Computed values

Formula  Space group  Case  Functional  Remark  Result
Nb  Im-3m  freestanding 0.7-nm-thick (110)-oriented thin film, slab of 3 atomic layers, ordered N adlayer (6.4 atoms/nm²) on the top surface  r2SCAN meta-GGA  this method missed its lab check on elements' work functions  work function (mean of the top and bottom faces) 4.55 eV
HfO2 + 6.25 at.% Sc (cation basis), orthorhombic Pbca, antipolar, with 1.56% of O sites empty to balance the dopant charge  -  Hf30Sc2O63 SQS supercell, one configuration, matched to the polar phase's (111) plane at +2% biaxial strain, own lowest-energy orientation  DFT-LDA  not checked against measurements  energy relative to the polar Pca21 film -2.4 meV per formula unit
α-cristobalite SiO2(101) surface with 4.9 single silanol groups per nm²  -  band of the C-H stretch of CH3 bonded to C (mixed with the antisymmetric C-H stretch of CH2 bonded to C and Zn; one mode per cell) at the reacting site after the step Hf-O-H* + ZnEt2 → Hf-O-ZnEt* + C2H6 (earlier: HfCl4 binds at O-H and loses Cl as HCl, then H2O replaces the grafted group's Cl with OH, releasing HCl (three times)), in-plane cell area of 1.6 nm²  r2SCAN+rVV10  such values missed their lab check in r2SCAN+rVV10; the product may have lower forms  harmonic wavenumber 3057 cm-1; anharmonic wavenumber (Morse estimate) 2923 cm-1; harmonic wavenumber with D in place of H 2262 cm-1
wurtzite AlN  -  H-Ti pair (H_i–Ti_Al), defect charge -2, total spin 1, approximate point group Cs  r2SCAN on HSE06 geometries  -  net spin on all the Al atoms 0.19 electrons; net spin on all the H atoms 0.10 electrons; net spin on all the N atoms 0.25 electrons; net spin on all the Ti atoms 1.46 electrons
wurtzite GaN  P63mc  Fe-Cd pair (Fe_Ga–Cd_Ga), charge 0, spin 2, about C1 symmetry, nucleus: Ga with 4 N at 1.93 to 1.97 Å, 3.19 Å from the atom with the most spin  DD-PBE0 on HSE06 geometries  the isotropic part lacks core polarization  isotropic ⁶⁹Ga hyperfine coupling a 13.2 MHz; axial ⁶⁹Ga hyperfine coupling b (A∥ = a + 2b) 1.39 MHz
otherwise clean (110)-oriented GaAs surface  -  reaction CH3* + H* → CH4(g) (recombinative desorption) at two bonded surface atoms (Ga-CH3 and N-H), A = 1.35 nm² per surface cell  RPBE//r2SCAN+rVV10  r2SCAN+rVV10 missed its lab check on barriers  activation barrier 2.01 eV; reverse barrier (from the adsorbed products) 1.48 eV
Si–Si bond rupture in aqueous medium with OH⁻ as the etching species (silicon represented by the cluster Si(SiH3)2(OH)–SiH3)  -  associative pathway, 6 additional explicit waters, etchant concentration 1 mol/L  ωB97M-V/SMD//B3LYP-D4  this method missed its lab check; the change with temperature is unreliable  Gibbs energy barrier at 80 °C (largest rise from the reactants or any minimum reached first) 46.2 kJ/mol; log10 of the Eyring rate per bond in s⁻¹ (80 °C, 1 mol/L of etchant) 6.0
zircon-type HfSiO4  -  Co at an interstitial site (Co_i), at the lowest point of the migration energy curve  DFT (PBEsol)  a rival form or path lies close; the supercell may bias an open shell's anisotropy; not checked against measurements  lowest principal value of the elastic dipole (positive if it expands the crystal) (charge 0) 4.8 eV; middle principal value of the elastic dipole (positive if it expands the crystal) (charge 0) 7.8 eV; highest principal value of the elastic dipole (positive if it expands the crystal) (charge 0) 14.6 eV
the gas-phase dissociative ionization e⁻ + SiH(NMe2)3 → SiH(NMe2)2 + NMe2⁺ (rearranged) + 2 e⁻  -  -  B2GP-PLYP-D3(BJ)//ωB97X-D3(BJ)  not checked against measurements  thermochemical threshold energy at 0 K 9.85 eV
Ge  Fd-3m  ordered alloy with In substituting for 1 of 16 Ge atoms, electrically neutral F-43m cell of Ge15In, shear loading along [11-2] on (111), fully relaxed apart from the imposed shear  RPBE  -  true shear stress (at 1.4% shear strain) 0.34 GPa; true shear stress (at 3.5% shear strain) 0.88 GPa; true shear stress (at 7% shear strain) 1.71 GPa; true shear stress (at 10.5% shear strain) 2.51 GPa; true shear stress (at 14% shear strain) 3.17 GPa; true shear stress (at 17.5% shear strain) 3.72 GPa
Al(CH3CH(CH2)CH3)2(dmap) adsorbed on Al-terminated NiAl(100)  -  dmap: 1-dimethylamino-2-propoxide  optB88-vdW//rev-vdW-DF2  the same calculation in rev-vdW-DF2 missed its lab check  adsorption energy (negative if bound) -2.82 eV; formation energy (against Al(s), CH4(g), H2O(g), NH3(g) and H2(g)) 4.91 eV
bare Mo(110)  -  band of the symmetric Mo-C stretch of CH2 bonded to two Mo and O (mixed with the skeletal bend at O bonded to C and two Mo; skeletal bend at Mo bonded to C and 10 Mo; one mode per cell) at the reacting site after the step OMe* → H2C=O* + H* (earlier: OMe is adsorbed alone), 1.1 nm² cell  rev-vdW-DF2  not checked against measurements; the product may have lower forms  infrared intensity (per cell, field normal to the surface) 0.0 km/mol
HfO2 (polar orthorhombic Pca2₁) doped with Gd on 6.25% of the cation sublattice and charge-balanced by vacancies on 1.56% of O sites  -  ε = -3% (biaxial), (111) film, Hf30Gd2O63 SQS supercell, uniform P reversal, oxygen moving across the cation planes via a Pbcm structure  r2SCAN meta-GGA  the same calculation in r2SCAN+rVV10 missed its lab check; real films switch at far lower fields  intrinsic coercive field from the path's steepest slope (forward) 15.7 MV/cm; intrinsic coercive field from the path's steepest slope (backward) 16.2 MV/cm
Ga vacancy point defect near the junction of GaN(0001) and Al0.25Ga0.75N lattice-coherent with it in the plane  -  interface 1: Ga-polar GaN(0001) against Al0.25Ga0.75N, site 6.2 Å into GaN with 4 N neighbours  r2SCAN meta-GGA  one site in one model; a broken-symmetry spin state; the same calculation in HSE06 missed its lab check  effective correlation energy U (charge 0) 0.90 eV
RhSi  Pnma  randomly distributed O interstitials, 12.0 defects per 100 lattice sites, static lattice, directionally averaged  LDA + Kubo-Greenwood on PBEsol geometries  not checked against measurements; the true value may be far higher, owing to localization; the host has few or slow carriers, so it may be off severalfold; a cell changed shape, which a film might not allow  residual resistivity 300 μΩ cm; residual resistivity per defect concentration 25 μΩ cm per % of sites
zinc-blende GaAs  -  Os substituting for Ga (Os_Ga), net magnetization 1 μB (q = 0), 2 μB (q = -1)  DD-r2SCAN  the spin is unsure  transition level above valence band (0/-1) 1.23 eV; transition level below conduction band (0/-1) 0.12 eV
Al4Sb3As  P-43m  interstitial Cu, an ordered alloy  r2SCAN+rVV10 with HSE06 band edges  a lower state may be missing  highest stable charge 1 e; lowest stable charge 0.00 e
cubic Y2O3  Ia-3  Si-Si pair (Si_Y–Si_Y), defect charge +2, Y site with CN = 6, host d(Y–O) = 2.25–2.33 Å  r2SCAN meta-GGA  such values missed their lab check  initial-state O 1s binding-energy shift from the perfect crystal (one atom 1.5 Å from the defect's centre, the lower in value of 2 sorts there) 0.66 eV; initial-state O 1s binding-energy shift from the perfect crystal (one atom 1.5 Å from the defect's centre, the higher in value of 2 sorts there) 0.72 eV; initial-state O 1s binding-energy shift from the perfect crystal (mean over 2 atoms 2.5 Å from the defect's centre, the lower in value of 2 sorts there) 1.00 eV; initial-state O 1s binding-energy shift from the perfect crystal (one atom 2.5 Å from the defect's centre, the higher in value of 2 sorts there) 1.06 eV; initial-state O 1s binding-energy shift from the perfect crystal (one atom 2.6 Å from the defect's centre) 1.24 eV; initial-state O 1s binding-energy shift from the perfect crystal (one atom 3.5 Å from the defect's centre, the 3rd highest in value of 3 sorts there) -0.13 eV
amorphous phase of In-Ga-Zn-O with 2:3:1 cation stoichiometry  -  Ga atom (bonded to 5 O; 2.97 Å from the defect) at an O vacancy with one H 6.0 Å away (charge -1; as H on metal; the missing O was bonded to 1 In and 2 Ga; the metals nearest to the vacant site are In at 2.0 Å, Zn at 2.3 Å, Ga at 2.5 Å, Ga at 3.0 Å and In at 3.1 Å)  r2SCAN meta-GGA  not checked against measurements; a learned potential made the glass; it may ionize in a larger cell; metals trap two of the electrons, and in HSE06 such forms are almost never as stable as charge +1; without the cell's charged background, about 0.2 eV higher per unit of positive charge; with the core hole its sign may differ  initial-state Ga 1s binding-energy shift (relative to its element's mean in the defect-free film) -0.13 eV; initial-state Ga 1s binding-energy shift (relative to the same atom without the defect) -0.07 eV
Si3H8* → SiH3SiHSiH3* + H* on Mo3Si(110), Si-terminated, 3.0 CO nm⁻² precoverage  -  in-plane cell area 1.35 nm²  harmonic transition-state theory on rev-vdW-DF2  this method missed its lab check on clean surfaces' barriers; it may split as it lands  log10 of the forward rate constant in s⁻¹ (200 °C) 8.3; log10 of the forward rate constant in s⁻¹ (300 °C) 9.2; log10 of the forward rate constant in s⁻¹ (400 °C) 9.8
zinc(II) oxide (ZnO)  -  Tc substituting for Zn, charge +3, spin 1, about C3v symmetry, nucleus: O with 3 Zn at 1.97 Å and 1 Tc at 2.11 Å, 2.11 Å from the atom with the most spin  r2SCAN on HSE06 geometries  -  quadrupole coupling eQVzz/h of ¹⁷O -0.83 MHz; net spin on the atom (in its Voronoi cell) 0.022 electrons
amorphous phase of In-Ga-Zn-O with 3:2:1 cation stoichiometry  -  O atom (bonded to 4 In at 2.10 to 2.33 Å), defect-free, melt-quenched sample 6  r2SCAN meta-GGA  such values missed their lab check; a learned potential made the glass; the sign means little, as η is near 1  quadrupole coupling C_Q of ¹⁷O -2.02 MHz; field-gradient asymmetry η 0.91
layered hexagonal ZnO doped with 8.33 cat% Cd, held flat  -  Zn44Cd4O48 SQS supercell, one configuration, coherent with wurtzite (0001) at -1% biaxial strain  r2SCAN meta-GGA  the same calculation in HSE06 missed its lab check  theoretical band gap (counting any defect levels) 1.31 eV
N2H4 coadsorbed with EtCp on Ir(211) (EtCp preadsorbed at 1.6 nm⁻²)  -  in-plane cell area 1.82 nm²  rev-vdW-DF2  -  shortest bond from adsorbate N to surface Ir 2.16 Å; longest N-H bond length within the adsorbate 1.04 Å; N-N bond length within the adsorbate 1.47 Å